Computed values

compound & space group & case & method & result \\
\hline
YNiC2 & Amm2 & -2% biaxial strain in the (001) plane & r²SCAN & density of states within about 0.2 eV of the Fermi level 0.309 states/eV per atom; mean Fermi velocity 3.671 10⁵ m/s; energy relative to the unstrained cell 9.462 meV/atom; mean in-plane stress, positive in tension -6.360 GPa \\
PbCo2V & #225 & - & LDA & density of states within about 0.2 eV of the Fermi level 1.025 states/eV per atom; mean Fermi velocity 1.485 10⁵ m/s; spin polarisation near the Fermi level 77.13 %; largest spin moment on one atom 1.067 μB \\
GaSb & Cmcm & - & PBEsol & density of states within about 0.2 eV of the Fermi level 0.350 states/eV per atom; mean Fermi velocity 10.15 10⁵ m/s; energy relative to the P4/mmm structure -115.3 meV/atom \\
ordered PdGe0.25Si0.75 & #6 & - & LAK & density of states within about 0.2 eV of the Fermi level 0.221 states/eV per atom \\
ZrWS4 & - & 2D sheet & r²SCAN & density of states within about 0.2 eV of the Fermi level 0.495 states/eV per atom \\
SnGe7 & Amm2 & +2% uniaxial strain along [100] & optB88-vdW & density of states within about 0.2 eV of the Fermi level 0.058 states/eV per atom; energy relative to the unstrained cell 2.424 meV/atom; uniaxial stress, positive in tension 1.554 GPa \\
PtLa2Si6 & #38 & (001) in-plane biaxial strain of -0.8% & PBE & density of states within about 0.2 eV of the Fermi level 0.340 states/eV per atom \\
Be4CuAl & F-43m & -3% biaxial strain in the (110) plane & PBE & density of states within about 0.2 eV of the Fermi level 0.141 states/eV per atom; mean in-plane stress, positive in tension -10.40 GPa \\